crystal; case; functional; remark; log10 of the uptake rate ratio of W(110) to Si3N4 at 250 °C; log10 of the uptake rate ratio of W(110) to Si3N4 at 400 °C; log10 of the uptake rate ratio of W(110) to Si3N4 at 550 °C
clean W(110) vs. a-Si3N4 bearing 4.3 NH2/nm² and 4.3 NH/nm²; "initial uptake of MoCl5 after the inhibitor trimethoxy(phenyl)silane (100 Pa; a full layer wherever it stays), precursor at 10 Pa"; transition-state theory on r2SCAN+rVV10 (no better than guessing on published processes); "this method missed its lab check on sticking probabilities; first steps on ideal surfaces, not a film's selectivity; one patch of a glass that a learned potential made; the slab has a lower form; this approach missed its lab check on selectivity; uptake on Si3N4 may be too high; uptake on W(110) may be too high"; 0.0; 0.1; 0.5